Calculated properties

Calculations on Ca2NdTaO6 [#4] with DD-RSH-CAM (remark: 4f levels left out) yield a calculated bandgap of 7.49 eV.
Calculations on Mg2SbN [#194] with hybrid DFT (HSE06) yield a calculated bandgap of 0.00 eV.